Calculated properties

[rev-vdW-DF2] (100) HfPtGe₂ surface in No. 31, 7.7 Å thick layer (remark: doubtful: it includes the strain energy of another functional's geometry): specific surface energy = 1.56 J/m²
[LDA] (100) Cu2Sb-type manganese aluminum germanide surface, 9.6 Å thick layer: total magnetic moment per atom = 0.80 μB/atom
[PBE] CdZnO2 in R3m, (11-20) surface, 5.1 Å film: specific surface energy = 0.69 J/m²
[PBE] BaSrNF in No. 160 (remark: doubtful; without LO-TO splitting): maximum zone-center phonon frequency (no LO-TO splitting) = 407 cm⁻¹
[PBE] zinc-blende SiGe in F-43m, (110) surface, 11.9 Å film, hydrogen-capped: VBM depth below vacuum = 4.51 eV
[PBEsol] (010) YZrPt₂ surface in No. 38, 3.5 Å thick layer: mean distance to the closest neighbouring atom = 2.640 angstrom, slab thickness between the outermost nuclei = 2.484 angstrom, shortest interatomic contact = 2.614 angstrom
[PBE] (100) orthorhombic nickel germanide surface in No. 62, 13.5 Å thick layer: mean density of states in a window of roughly ±0.2 eV centred on EF = 0.486 states/eV per atom
[PBE] (100) CsCNO surface in No. 62, 3.9 Å thick layer (remark: doubtful: it includes the strain energy of another functional's geometry): specific surface energy = 0.11 J/m²